Computed values

CdSnP2(100)/MgGeP2(001) stack / r2SCAN+rVV10 with dielectric-dependent hybrid r2SCAN band edges (remark: not checked against measurements) / valence offset (film less substrate): 0.35 eV / conduction offset (film less substrate): -0.63 eV
AgAlSe2(110)/MgGeP2(110) stack / r2SCAN+rVV10 with HSE06 band edges (remark: not checked against measurements) / valence offset (film less substrate): -0.29 eV / conduction offset (film less substrate): -0.06 eV
Ga2Sr2O5/Si / dielectric-dependent PBE0 (remark: a learned potential made the glass; this method failed its lab check) / calculated insulator gap: 5.260 eV
CaGe2O5(010)/BiOBr(001) stack / r2SCAN+rVV10 with HSE06 band edges / valence offset (film less substrate): -1.56 eV
film of InPt on HfSiO4 / r²SCAN (remark: a learned potential made the glass; this method failed a lab check: effective work function on HfO₂) / effective work function: 4.307 eV
VSn2 on Ge(110) / r2SCAN with HSE06 band edges (remark: this method failed its lab check) / electron barrier: 0.62 eV / hole barrier: 0.03 eV
BeTe(001) contacted by Yb3Si5 / r2SCAN with HSE06 band edges (remark: this method failed a lab check: a barrier's change between two contacts on one III–V crystal; this method failed a lab check: a barrier's change between two nitrides or other such compounds on Si or Ge) / electron barrier: 1.43 eV / hole barrier: 0.98 eV
Ca(111)/Al-terminated 211 MAX-structured Ti2AlN(0001) interface / r2SCAN+rVV10 / work of separation: 1.79 J/m² / work of adhesion (at most twice the metal's surface energy): 1.12 J/m² / contact angle: 0 degrees / spacing: 2.56 Å
monolayer SnS2 on Pb(111) / r2SCAN+rVV10 with HSE06 band edges (remark: this method failed a lab check: a barrier's change between two contacts, against spectra) / electron barrier: 0.163 eV / hole barrier: 2.30 eV
β-In0.25Ga1.75O3/β-Al0.25In0.25Ga1.5O3 on β-In0.25Ga1.75O3(010) / a dielectric-dependent hybrid + spin-orbit coupling / electron barrier from the first layer into the second: 0.198 eV / calculated first layer's gap: 4.747 eV / calculated second layer's gap: 4.904 eV
R-3c Al2O3(01-12) on P42/mnm MoO2(001) / r2SCAN+rVV10 (remark: this method missed its lab check) / static permittivity of the film along the normal: 9.90
Hf3Ge2(110)/Al2TiO5(010) Schottky contact / r2SCAN+rVV10 with HSE06 band edges (remark: this method failed a lab check: a barrier's change between two metals on one substrate) / electron barrier: 0.44 eV / hole barrier: 4.28 eV